At the r²SCAN level, RbK3Cu4Te4 in P-3m1 shows a net magnetic moment μ of 0.00 Bohr magnetons per atom.
At the r²SCAN+rVV10 level, LiZn3In5Te2Se9 in C2 shows a net magnetic moment μ of 0.00 Bohr magnetons per atom.
According to r²SCAN, Bi2Si3O9 in P63/m, #176 has a net magnetic moment μ of 0.00 Bohr magnetons per atom.
At the r²SCAN+U level, K2Fe2SnSi5O16 in P1, #1 shows a net magnetic moment μ of 0.00 Bohr magnetons per atom.
At the HSE06+D3 level, In3O2(OH)4F in P21/m, #11 shows a net magnetic moment μ of 0.00 Bohr magnetons per atom.
At the r²SCAN+rVV10 level, Ca2CuH5 in Ama2, #40 shows a net magnetic moment μ of 0.00 Bohr magnetons per atom.
According to r²SCAN, Ti10O13 in C2/m, #12 has a net magnetic moment μ of 0.00 Bohr magnetons per atom.
According to r²SCAN+rVV10, Y2Si3 in Amm2, #38 has a net magnetic moment μ of 0.00 Bohr magnetons per atom.
According to HSE06+D3, SnSi35C36 in P3m1, #156 has a net magnetic moment μ of 0.00 Bohr magnetons per atom.
According to r²SCAN, KSr2La2BiCu3O10 in P-1, #2 has a net magnetic moment μ of 0.00 Bohr magnetons per atom.
According to r²SCAN, ScHfTi2N4 in C2/m, #12 has a net magnetic moment μ of 0.00 Bohr magnetons per atom.
According to r²SCAN, Co19Ir5 in R-3m, #166 has a net magnetic moment μ of 0.00 Bohr magnetons per atom.